formula; case; functional; remark; mean Ca Born charge Z* parallel to a [e]; bb component of the Born effective charge tensor averaged over Ca sites [e]; average c-axis Born charge of calcium [e]; mean Nd Born charge Z* parallel to a [e]; bb component of the Born effective charge tensor averaged over Nd sites [e]; average c-axis Born charge of neodymium [e]
perovskite CaTiO3:Nd,Al (3 Nd_Ca + 3 Al_Ti per 8 f.u.); stress-free P1 structure, one SQS configuration, axes of the pseudocubic cell with a ≤ b ≤ c; PBEsol on r2SCAN+rVV10 geometries; not checked against measurements; 2.52; 2.51; 2.70; 3.97; 4.21; 3.90